Simulation summary

| crystal | system | theory | remark | result |
|---|---|---|---|---|
| the aqueous cleavage of the Ge-O bond of GeF3-OSi(OH)3 (a cluster model of a silicate of Ge) by HF | 3 further explicit waters, etchant at 1 mol/L, associative path | PBE0-D3(BJ)/SMD//B3LYP-D4 | this method missed its lab check; no saddle was found, so a constrained structure stands in for it | Gibbs free energy of the first transition state (Ge-O bond formation) relative to the separated reactants at 25 °C 17.1 kJ/mol |
| the aqueous cleavage of the Al-N bond of Al(OH)2(H2O)-NHAl(OH)2(H2O) (a cluster model of AlN) by HF with H3O⁺ | 3 further explicit waters, etchant at 1 mol/L, its parts already together, a path on which the metal first binds the new group | ωB97M-V/SMD//B3LYP-D4 | this method missed its lab check; includes the metal's uptake of water; the metal may hold too few waters; forms with a further bridge, which can be much lower, were left out | Gibbs free energy of the first transition state (Al-F bond formation) relative to the separated reactants at 25 °C -50.1 kJ/mol; ΔGPC relative to isolated reactants (T = 25 °C) -150.1 kJ/mol |